LAK on r²SCAN geometries run on Zn2SnO4 (P4122) with Zr on 12.5% of the Zn sites (3.1×10²¹ cm⁻³), periodic array of neutral dopants, site beside 4 O, at the undoped r2SCAN lattice, site symmetry 1, no spin-orbit coupling (remark: not checked against measurements; the host is distorted throughout the cell; another form is close in energy, and other methods may prefer it; the conduction band edge is ill-defined) finished: dopant-induced shift of the lowest CBM sublevel = -1.136 eV, lowest-sublevel spectral weight of the split conduction band minimum (CBM) = 41 %, conduction band edge shift ΔEc on doping (second-lowest split level) = 1.094 eV, spectral weight of the second-lowest sublevel of the split CBM = 37 %
TASK on r²SCAN geometries run on Mg-substituted 3C-SiC (F-43m) at a doping level of 1.5×10²¹ atoms/cm³ (3.12% of C lattice positions), periodic doping, neutral charge state, lattice vectors held at pristine r2SCAN values, 3m symmetry at the dopant, SOC off (remark: not checked against measurements; another form is close in energy, and other methods may prefer it) finished: dopant-induced shift of the lowest CBM sublevel = -0.434 eV, lowest-sublevel spectral weight of the split conduction band minimum (CBM) = 17 %, conduction band edge shift ΔEc on doping (second-lowest split level) = -0.013 eV, spectral weight of the second-lowest sublevel of the split CBM = 48 %, dopant-induced energy shift of the third-lowest level arising from conduction-band-edge splitting = 0.061 eV, w3 of the split conduction band minimum = 31 %
HSE06 on r²SCAN+rVV10 geometries run on 2H-MoTe2 (P63/mmc) with F on 6.25% of the Te sites (1.6×10²¹ cm⁻³), bulk layered crystal, periodic array of neutral dopants, at the undoped r2SCAN+rVV10 lattice, site symmetry 3m, no spin-orbit coupling (remark: not checked against measurements; another form is close in energy, and other methods may prefer it) finished: shift due to doping of the lowest-lying minority-spin state of the split conduction band minimum (CBM) = -1.147 eV, spectral weight of the lowest level of the split conduction band edge (minority spin) = 11 %, doping-induced energy shift of the second-lowest CBM sublevel, minority spin = 0.286 eV, spectral weight of the second-lowest-energy component of the split conduction band minimum in the minority-spin channel = 57 %, doping-induced shift of the third-lowest level into which the conduction band edge splits, minority spin = 0.576 eV, spectral weight of the third-lowest component of the split conduction band edge, spin minority = 7 %
DFT-r2SCAN run on SiGe (F-43m) with 6.25% of the Ge atoms replaced by V (1.5×10²¹ cm⁻³), ordered alloy, neutral dopants in a periodic supercell, undoped r2SCAN lattice parameters, without SOC (remark: not checked against measurements; the conduction band edge is ill-defined) finished: energy shift upon doping of the lowest majority-spin level of the split conduction band minimum = -1.365 eV, lowest majority-spin CBM sublevel spectral weight = 10 %, doping-induced shift of the second-lowest sublevel of the split conduction band edge (majority spin) = 0.145 eV, majority-spin weight of the second-lowest level split from the CBM = 46 %, doping-induced energy shift of the 3rd-lowest sublevel of the split conduction band edge, majority spin = 0.508 eV, third-lowest split CB-edge level spectral weight, majority spin = 35 %
LAK on r²SCAN geometries run on Zn2SnO4 (P4122) with W at 3.12% of the Zn positions and a dopant density of 7.7×10^20 cm^-3, dopants: neutral and periodic, site neighbors: 6 O, lattice: undoped r2SCAN, site symmetry: 2, SOC: off (remark: not checked against measurements) finished: energy shift upon doping of the lowest majority-spin level of the split conduction band minimum = -0.126 eV, lowest majority-spin CBM sublevel spectral weight = 48 %, doping-induced shift of the second-lowest sublevel of the split conduction band edge (majority spin) = 0.045 eV, majority-spin weight of the second-lowest level split from the CBM = 50 %
HSE06 on r²SCAN geometries run on BAs (F-43m) with 3.12% of the As atoms replaced by O (1.1×10²¹ cm⁻³), ordered neutral dopants, lattice constants fixed at pristine r2SCAN values, dopant site symmetry mm2, SOC neglected (remark: not checked against measurements; another form is close in energy, and other methods may prefer it; the conduction band edge is ill-defined) finished: shift due to doping of the lowest-lying minority-spin state of the split conduction band minimum (CBM) = -0.344 eV, spectral weight of the lowest level of the split conduction band edge (minority spin) = 28 %, doping-induced energy shift of the second-lowest CBM sublevel, minority spin = 0.039 eV, spectral weight of the second-lowest-energy component of the split conduction band minimum in the minority-spin channel = 18 %, doping-induced shift of the third-lowest level into which the conduction band edge splits, minority spin = 0.360 eV, spectral weight of the third-lowest component of the split conduction band edge, spin minority = 49 %
LAK on r²SCAN+rVV10 geometries run on Re_Hf-doped HfS2 (P-3m1) at 2.08% site fraction, 3.1×10²⁰ Re/cm³, ordered uncharged dopants in a bulk layered crystal, r2SCAN+rVV10-optimized lattice of the undoped material, spin-orbit effects ignored (remark: not checked against measurements) finished: shift due to doping of the lowest-lying minority-spin state of the split conduction band minimum (CBM) = -0.058 eV, spectral weight of the lowest level of the split conduction band edge (minority spin) = 72 %, doping-induced energy shift of the second-lowest CBM sublevel, minority spin = 0.064 eV, spectral weight of the second-lowest-energy component of the split conduction band minimum in the minority-spin channel = 24 %
TASK on r²SCAN geometries run on lead-doped GaAs (F-43m) with a dopant concentration of 3.4×10²⁰ atoms/cm³ (1.56% of the gallium replaced), neutral dopants arranged periodically, fixed undoped r2SCAN cell, without spin-orbit interaction (remark: not checked against measurements; the conduction band edge is ill-defined) finished: shift due to doping of the lowest-lying minority-spin state of the split conduction band minimum (CBM) = -0.276 eV, spectral weight of the lowest level of the split conduction band edge (minority spin) = 23 %, doping-induced energy shift of the second-lowest CBM sublevel, minority spin = 0.035 eV, spectral weight of the second-lowest-energy component of the split conduction band minimum in the minority-spin channel = 75 %
HSE06 on r²SCAN geometries run on hexagonal SiC (4H, P6₃mc) containing 7.6×10²⁰ Mg atoms/cm³ in place of 1.56% of the Si atoms, charge-neutral periodic doping, quasicubic site bonded to 4 carbon atoms, cell fixed to the undoped r2SCAN lattice, dopant site symmetry 3m, no spin-orbit interaction (remark: not checked against measurements; another form is close in energy, and other methods may prefer it) finished: shift due to doping of the lowest-lying minority-spin state of the split conduction band minimum (CBM) = 0.011 eV, spectral weight of the lowest level of the split conduction band edge (minority spin) = 66 %, doping-induced energy shift of the second-lowest CBM sublevel, minority spin = 0.082 eV, spectral weight of the second-lowest-energy component of the split conduction band minimum in the minority-spin channel = 32 %